Calculated properties

When a Zn atom (bonded to 4 O; 3.24 Å from the defect) at interstitial H (charge -1; as H on metal; nearest metals Zn at 1.6 Å, Zn at 1.7 Å, Zn at 2.2 Å, Zn at 2.8 Å and Zn at 3.2 Å) in amorphous Ga-Zn mixed oxide with a molar Ga-to-Zn ratio of 1:5 is calculated with LAK on r2SCAN geometries (remark: such values missed their lab check; a learned potential made the glass; usually not the lowest form at this charge; includes a lasting rearrangement of the glass), the C_Q(⁶⁷Zn) is -10.4 MHz.
When the gas-phase dissociation SiCl2(SMe2)⁻ (in loosely held pieces) → SiCl(SMe2) + Cl⁻ is calculated with ωB97M-V//ωB97X-D3(BJ) (remark: not checked against measurements), the 0 K dissociation energy is 1.50 eV.
We ran r2SCAN+rVV10 on the etch step (*O)3Si(CH3) + HF(g) + H2O(g) → (*O)3SiF + CH4(g) + H2O(g) (HF replacing CH3, with H2O as the proton's relay) on amorphous SiO2 with 4.1 Si-CH3 per nm² (initial first coordination shell of one Si: O at 1.62, 1.64, 1.67 Å and C at 1.85 Å, in-plane cell area 1.45 nm²) (remark: one patch of a glass that a learned potential made; one site of one small amorphous model) and found that its ZPE correction to Ea (from the adsorbed state) is -0.08 eV, its ZPE correction to ETS (referenced to separated reactants) is 0.10 eV and its zero-point correction to the co-adsorption energy of both molecules before reaction is 0.18 eV.
When a Si dangling bond (backed by three O) with added NH2 near the interface of SiO2 on the polar faces of 4H-SiC (depth 4.6 Å in a-SiO₂ from interface 1, on Si-face 4H-SiC (0001)) is calculated with DFT (r2SCAN) (remark: one site in one model; the site was built around H, so may be tight; a lower structure may be missing; not checked against measurements), the E_bind (>0 = bound) relative to free NH₂•, charge 0 before and after is 4.88 eV, the binding energy (positive if bound) relative to a free NH2 radical (Fermi level at the VBM of 4H-SiC) is 3.38 eV, the binding energy (positive if bound) relative to a free NH2 radical (Fermi level at mid-gap of 4H-SiC) is 4.68 eV and the binding energy (positive if bound) relative to a free NH2 radical (Fermi level at the CBM of 4H-SiC) is 4.88 eV.
We ran ωB97M-V/C-PCM//B3LYP-D4 on F⁻-induced Ge-Ge bond breaking in GeH(GeH₃)(OH)-GeH₃ (a germanium cluster model) in water (3 extra explicit H2O, [etchant] = 1 M, direct route, no adduct) (remark: this method missed its lab check) and found that its G_rel of the reactant complex (RC) at 25 °C, with the infinitely separated reactants set to zero is 30.8 kJ mol⁻¹, its free energy of activation for step 1 (Ge-Ge bond rupture with Ge-F bond formation) relative to the separate reactants at 25 °C is 103.0 kJ mol⁻¹, its free energy at 25 °C of the bond-cleaved intermediate with a new group on the centre, relative to the isolated reactants is 99.6 kJ mol⁻¹, its TS2 free energy referenced to the free reactants (H-transfer step, T = 25 °C) is 115.1 kJ mol⁻¹ and its Gibbs energy ΔG of the post-reactive complex relative to the reactants at infinite separation (25 °C) is 31.7 kJ mol⁻¹.
When Al-doped 4H-SiC (P6₃mc, 1.0×10²¹ cm⁻³, 2.08% of C sites substituted) (periodically repeated neutral dopants, h site coordinated by 4 Si, r2SCAN lattice constants of the pristine host, site symmetry 3m, no SOC) is calculated with LAK on r2SCAN geometries (remark: not checked against measurements; another form is close in energy, and other methods may prefer it), the spin magnetic moment per dopant atom is 1 Bohr magnetons, the local magnetization on Al is 0.15 Bohr magnetons and the magnetic moment on the ligands of Al is 0.20 Bohr magnetons.
We ran rev-vdW-DF2 on the dissociation of adsorbed BBr₃ into adsorbed BBr₂ and Br on W(110) (remark: this method missed its lab check; the saddle is mainly another motion than the bond's breaking) and found that its forward barrier Ea,fwd, referenced to the adsorbed reactant is 0.07 eV and its ETS − E(gas-phase reactant) is -0.73 eV.
When an O vacancy near the interface of amorphous HfO2 on amorphous InGaZn4O7 (3.1 Å into the amorphous HfO2 from interface 2, at a site bonded to 3 Hf + 1 Zn) is calculated with hybrid DFT (HSE06) (remark: one site in one model), the total spin magnetic moment (q = +1) is 1 Bohr magnetons, the shortest distance between neighboring atoms across the vacancy, Zn-Hf, charge state +1 is 3.12 Å and the largest Hirshfeld atomic magnetic moment, on Hf, in charge state +1 is 0.23 Bohr magnetons.
We ran RPBE//r2SCAN+rVV10 on the removal of one surface atom as H2O(g) on initially clean (101̄0) facet of wurtzite-phase ZnO with HBr adsorbed to an areal density of 3.0 × 10¹⁴ cm⁻² (simulation cell with a 1.34 nm² cross-section parallel to the surface) (remark: not checked against measurements; an upper bound) and found that its ΔE_rem (minimum over sites found, any ligands supplied by the surface) is 2.20 eV.
We ran harmonic transition-state theory on RPBE//rev-vdW-DF2 on the reaction SiH3OC(CH3)(CHC(CH3)(O))* → acac* + SiH3* on Si-terminated CoSi2(111) (acac: acetylacetonate) and found that its log10 of the reverse rate coefficient in s⁻¹ per surface site at 300 °C, for unit coverages of the reacting species is 1.5 and its log₁₀ of the surface reaction probability per collision from the gas phase at 300 °C is -12.5.
We ran HSE06 at r2SCAN's lattice on C(Si)–O(C) in 4H-SiC (P6₃mc, no. 186) (4H polytype, charge +2, Cs symmetry, local vibrational mode: the 2nd highest of 2) (remark: may lie within the host's longitudinal optical band) and found that its ν_harm is 1039 cm⁻¹.
We ran BEEF-vdW on rescaled rev-vdW-DF2 geometries on a single S-for-Al substitution in the terminating Al plane of RuAl(100) (remark: the same calculation in rev-vdW-DF2 missed its lab check on pure metals) and found that its substitution energy of S for Al (S referenced to gas-phase H₂S minus H₂, Al to solid Al) is 0.10 eV and its seg. energy (ref. like site at depth 5.8 Å, negative favors this site) is -1.60 eV.
We ran scalar-relativistic r2SCAN on an isolated pair of neutral O and Xe atoms (lowest electronic state found, spin-unrestricted) and found that its net number of unpaired electrons at 1.8 Å is 0.00, its net number of unpaired electrons at 2 Å is 0.00, its net number of unpaired electrons at 2.2 Å is 2, its net number of unpaired electrons at 2.4 Å is 2, its net number of unpaired electrons at 2.6 Å is 2 and its net number of unpaired electrons at 2.8 Å is 2.
When Sb(Si) in β-Si₃N₄ (P6₃/m, no. 176) (total spin moment of 1 μB in the 0 charge state and 0 μB in the -1 charge state, with a metastable structure in the -1 charge state) is calculated with hybrid DFT (HSE06) (remark: one charge is never the lowest (negative U)), the total mass-weighted distortion ΔQ (0/-1) is 2.62 amu^½ Å and the max. atomic displacement, 0/-1 is 0.31 Å.
When Sc on W's site in free-standing monolayer 2H-WS2 is calculated with rev-vdW-DF2 (remark: such values missed their lab check), the E(0/+1) - E_VBM is -0.16 eV, the E_CBM - E(0/+1) is 2.03 eV, the (+1/0) charge transition level relative to the vacuum level is -6.09 eV, the E(-1/0) - E_VBM is 0.69 eV, the E_CBM - E(-1/0) is 1.17 eV and the (0/-1) charge transition level relative to the vacuum level is -5.24 eV.
We ran r2SCAN ΔSCF on the mean line of the regular O atoms 3 to 5.5 Å from the metal in the amorphous SiO2 in a stack of a-SiO₂ between two TaN(001) contacts (4.0 extra O/nm²) (remark: one small model of the interface; the oxide's binding energies are probably too high) and found that its O 1s CEBE (zero at EF, scale calibrated to one measured line) is 532.50 eV.
When P(N)–Gaᵢ in wurtzite GaN (P6₃mc, no. 186) (net charge +1 e) is calculated with DFT (r2SCAN) (remark: such values missed their lab check), the initial-state ΔEB(N 1s), defective minus perfect crystal, for a single atom 2.5 Å from the defect centre (lower signed value of 2 site types there) is -0.10 eV, the initial-state N 1s core-level binding energy shift relative to the pristine crystal for an atom 2.5 Å from the defect center (higher value of 2 inequivalent site types at that distance) is 1.02 eV, the N 1s XPS binding energy shift from the pristine host (initial-state approximation, one atom 2.9 Å away from the defect center) is 0.09 eV, the N 1s XPS binding energy shift from the pristine host (initial-state approximation, one atom 3.0 Å away from the defect center) is 0.43 eV, the N 1s XPS binding energy shift from the pristine host (initial-state approximation, one atom 3.2 Å away from the defect center) is 0.53 eV and the N 1s XPS binding energy shift from the pristine host (initial-state approximation, one atom 3.7 Å away from the defect center) is 0.04 eV.
We ran r2SCAN-D4//ωB97X-D3(BJ) on the gas-phase dissociative ionization e⁻ + PdH(acac) → PdH⁺ + acac + 2 e⁻ (acac: acetylacetonato) (remark: not checked against measurements) and found that its thermodynamic threshold energy at 0 K is 11.63 eV.
We ran transition-state theory on rev-vdW-DF2//r2SCAN+rVV10 (no better than guessing on published processes) on the initial uptake of tris(dimethylamino)silane after the inhibitor aniline (100 Pa; a full layer wherever it stays) on bare W(110) vs. amorphous Si₃N₄, NH₂ and NH densities 4.3 and 4.3 nm⁻² (precursor partial pressure 10 Pa) (remark: this method missed its lab check on sticking probabilities; first steps on ideal surfaces, not a film's selectivity; one patch of a glass that a learned potential made; the reference surface relaxed to a lower form; the slab has a lower form; this approach missed its lab check on selectivity; uptake on W(110) is rough) and found that its log10 of the uptake rate ratio of W(110) to Si₃N₄ at 150 °C is 6.6, its log10 of the uptake rate ratio of W(110) to Si₃N₄ at 250 °C is 5.0 and its log10 of the uptake rate ratio of W(110) to Si₃N₄ at 350 °C is 4.0.
When an O atom (bonded to 2 In and 1 Zn; 3.18 Å from the defect) at interstitial H (charge -1; as a hydroxyl; nearest metals Zn at 2.4 Å, Zn at 2.4 Å, Zn at 2.5 Å, Ga at 2.8 Å and In at 3.0 Å) in In-Ga-Zn oxide (amorphous, 1:1:2 metal atomic ratio) is calculated with HSE06 on r2SCAN geometries (remark: such values missed their lab check; a learned potential made the glass; it may ionize in a larger cell; metals trap two of the electrons, and in HSE06 such forms are almost never as stable as charge +1), the ¹⁷O quadrupolar coupling constant C_Q is 5.54 MHz.
We ran B2GP-PLYP-D3(BJ)//ωB97X-D3(BJ) on gaseous Rh(allyl)3 (name: tris(allyl)rhodium) (remark: not checked against measurements; spin-contaminated) and found that its vertical ionisation energy (VIE) is 7.92 eV.
When gaseous Rh(CO)2 (name: dicarbonylrhodium) is calculated with binary-encounter-Bethe (BEB) theory on Hartree-Fock orbitals with an ωB97M-V threshold (remark: not checked against measurements; its ionization threshold is unsure; Hartree-Fock's electronic state may differ from DFT's), the total cross section for ionization by electron impact at 70 eV is 11.0 Å², the total cross section for ionization by electron impact at 100 eV is 11.1 Å², the total cross section for ionization by electron impact at 200 eV is 9.40 Å², the total cross section for ionization by electron impact at 500 eV is 5.85 Å² and the total cross section for ionization by electron impact at 1000 eV is 3.63 Å².
We ran transition-state theory on r2SCAN+rVV10 on one Ar atom in hydrogenated amorphous silicon nitride (SiN:H) with 20% H (modelled as Si44N62H26) (remark: not checked against measurements; the glass is a bond-switching model; uncertain by an order of magnitude or more; a real film may be far more permeable) and found that its log10 permeability in mol/(m s Pa) at 25 °C (dilute-gas limit, median of 5 cells) is -68.6, its log10 permeability in mol/(m s Pa) at 200 °C (dilute-gas limit, median of 5 cells) is -48.6 and its log10 permeability in mol/(m s Pa) at 400 °C (dilute-gas limit, median of 5 cells) is -38.4.
When rutile-phase TiO₂ containing 1 Al in place of Ti and 1 Cl in place of O per 16 formula units (lowest-energy config. found, zero-stress cell, s.g. Cm, ideal-rutile axes a ≤ b, monodomain, const. strain, 0 K) is calculated with DFT (LDA) (remark: the same calculation in r2SCAN+rVV10 missed its lab check; the rutile cell can't hold a distortion that may lower it; a very soft mode makes the permittivity uncertain along one axis; the cell is polar, so this may be a frozen ferroelectric's response; undoped rutile TiO2 comes out much too soft), the lowest principal value of the static dielectric constant κ is 131, the intermediate principal value of the static permittivity tensor is 142 and the static dielectric constant εs (largest principal component) is 730.
We ran HISS on Rh(Ga) in ZnGaInO₄ (P2/m, no. 10) (ordered cation arrangement, net magnetization 2 μB (q = 0), 1 μB (q = -1)) (remark: from an extrapolated curve; such barriers missed their lab check, and real ones can be far lower) and found that its height of the crossing point above the initial-state minimum in the configuration coordinate diagram, hole capture at q = -1 is 1.34 eV.
When an O atom (bonded to 2 In, 1 Ga and 1 Zn; 3.93 Å from the defect) at interstitial H (charge -1; as a hydroxyl; nearest metals Ga at 2.4 Å, In at 2.5 Å, Ga at 2.8 Å, Ga at 2.9 Å and In at 3.0 Å) in In-Ga-Zn oxide (amorphous, 1:2:1 metal atomic ratio) is calculated with DFT (r2SCAN) (remark: such values missed their lab check; a learned potential made the glass; it may ionize in a larger cell; metals trap two of the electrons, and in HSE06 such forms are almost never as stable as charge +1; includes a lasting rearrangement of the glass), the ¹⁷O quadrupolar coupling constant C_Q is 3.52 MHz and the electric-field-gradient (EFG) asymmetry η is 0.48.
When the reaction CH2N* → CH2* + N* on Al/Sc-terminated Al3Sc(111) is calculated with optB88-vdW//rev-vdW-DF2 (remark: not checked against measurements), the ΔrE for separately adsorbed species is -0.86 eV.
We ran DFT-PBEsol on zinc and hafnium co-doped zinc blende AlN, 12.5 at.% Zn and 12.5 at.% Hf on the cation sublattice (unstressed, disorder represented by a single Al₃₆Zn₆Hf₆N₄₈ quasirandom cell) (remark: not checked against measurements) and found that its energy difference from the wurtzite phase, E − E_wurtzite is 24.0 meV per formula unit.
We ran optB88-vdW//rev-vdW-DF2 on Ru(acac)3 adsorbed on Ru(10-11) (acac: acetylacetonate) (remark: the same calculation in rev-vdW-DF2 missed its lab check on binding energies; close to its periodic image, so may depend on the cell's size) and found that its harmonic Gibbs free energy of adsorption at 10 Pa and 200 °C is -3.51 eV, its harmonic Gibbs free energy of adsorption at 10 Pa and 300 °C is -3.09 eV and its harmonic Gibbs free energy of adsorption at 10 Pa and 400 °C is -2.68 eV.
We ran DFT (r2SCAN) on an O vacancy with added H near the interface of SiO2 on Si(001) (model 2) (0.8 Å from interface 1 on the Si side) (remark: one site in one model; the passivant doesn't stay bonded at the defect; includes a wider rearrangement of the stack; the same calculation in HSE06 missed its lab check) and found that its E(+1/0) − EV, with EV of Si is 0.15 eV and its E(0/-1) − EV, with EV of Si is 0.66 eV.
We ran r2SCAN+rVV10//rev-vdW-DF2 on the dissociation of adsorbed HCHO into adsorbed CH₂ and O on Mo(321) (remark: not checked against measurements) and found that its ΔrE for separately adsorbed species is -1.45 eV.
We ran scalar-relativistic CCSD(T) on an isolated neutral H–Sn atom pair (different orbitals for different spins, lowest state found) (remark: unlike r2SCAN's) and found that its net number of unpaired electrons at 0.8 Å is 1.